Simulation summary

Al8CoPt2Rh3 (space group Cm) / SevenNet-l3i5 (machine-learned potential) / formation energy referenced to the R-3m phases of Co2PtAl4 and Rh2PtAl4 -1.752 meV per atom